scandium oxychloride (ScOCl) (#59), chlorine vacancy, at the defect's most favorable μ limit by r2SCAN+rVV10 with HSE06 band edges (remark: further charges may be stable) => defect formation energy at mid-gap -0.29 eV
LiBO2 (I-42d), Mn on Li's site by DD-RSH-CAM => (2+/1+) double donor level above the valence band 2.14 eV, (2+/1+) double donor level below the conduction band 9.55 eV, (1+/2-) transition level above the valence band 9.39 eV, (1+/2-) transition level below the conduction band 2.31 eV, (2-/3-) triple acceptor level above the valence band 10.72 eV, (2-/3-) triple acceptor level below the conduction band 0.97 eV
anatase (titanium dioxide), fluorine–nitrogen defect pair (F_O–N_O) by r²SCAN (remark: F_O–N_O(+6) has rearranged away from the named sites; F_O–N_O(+6) may not be converged) => metastable (7+/6+) transition level above the valence band -0.27 eV, metastable (6+/5+) transition level above the valence band 1.36 eV
brownmillerite GaFeCa2O5, (010) surface plane, terminated by a half-occupied layer of O over Fe, from the bulk band edges by HSE06 => CBM depth below vacuum 2.89 eV